DFT results

- hydroxylated α-cristobalite SiO₂(101) (4.9 OH/nm², single silanols), etch step (*O)3Si(OCH3) + H2O(g) → (*O)3Si(OH) + CH3OH(g) (H2O replacing OCH3), 1.63 nm² cell: r2SCAN+rVV10 Si-O distance at the transition state (a bond that the reaction forms) 1.90 Å, O-H distance at the transition state (a bond that the reaction forms) 1.12 Å, oxygen–hydrogen separation in the transition state for the bond that breaks 1.30 angstrom, silicon–oxygen separation in the transition state for the bond that breaks 1.79 angstrom, lower bound on the magnitude of the TS imaginary frequency 814 cm-1